DFT (PBEsol) gives rhombohedral bismuth (+0.8% isotropic strain within the (11-20) plane) a density of states within about 0.2 eV of the Fermi level of 0.106 states/eV per atom, an energy relative to the unstrained cell of 0.877 meV/atom and a mean in-plane stress, positive in tension of 0.509 GPa. DFT-LDA predicts that Ti3Hf2N4 in #164 has a density of states within about 0.2 eV of the Fermi level of 0.530 states/eV per atom. EAM (force field) predicts that Cu4TiAgPt4 in #47 (-3% isotropic strain within the (100) plane) (remark: doubtful: it relaxed to a cell whose proportions differ from the given one's by over 8%) has a lowest optical phonon at the zone centre (negative if imaginary) of 37.15 cm⁻¹. optB88-vdW predicts that In2Ga4AsP3Sb2 in C2 has a volume of 26 Å³ per atom. PET-OMAD-S (machine-learned potential) gives Al2Pt2AgLa in #66 a lowest optical phonon at the zone centre (negative if imaginary) of -34.69 cm⁻¹. DFT (PBEsol) gives TiSc2CaO6 in #146 a hole mass (harmonic mean over directions) of 1.978 m_e, a shear modulus (Hill average) of 72.78 GPa, a Young's modulus (Hill average) of 190.8 GPa, an elastic constant C11 of 295.9 GPa and an elastic constant C12 of 146.6 GPa. hybrid DFT (HSE06) predicts that ZnRbAs in #129 (constrained to the KZnAs lattice) has a calculated band gap of 0.6 eV. DFT (PBEsol) predicts that W5Nb2 in #166 (+1% isotropic strain within the (0001) plane) has a volume of 16 Å³ per atom. PET-OMAD-S (machine-learned potential) predicts that SnZrC2 in #156 has a volume of 16 Å³ per atom. MS-B86bl gives MoW2TaP4 in #5 a density of states within about 0.2 eV of the Fermi level of 0.483 states/eV per atom. DFT (PBEsol) gives Ba2OTe in #129 (remark: without LO-TO splitting) a highest zone-center phonon of 378 cm⁻¹. DFT-LDA gives V3ScO4Cl4 in #42 (remark: doubtful: it includes the strain energy of another functional's geometry) an energy of mixing from ScOCl and VOCl in the Pmmn structure of 15.58 meV/atom. DFT-LDA predicts that In2PdF6 in #225 has an electron effective mass of 1.15 electron masses. r2SCAN+rVV10 gives GeSbS3 in #160 a volume of 22 Å³ per atom. DFT-LDA predicts that PtYP2 in #119 has a formation energy of -1.2 eV per atom. hybrid DFT (HSE06) gives LuAlTa2O8 in P2/m a calculated smallest direct gap of 3.950 eV.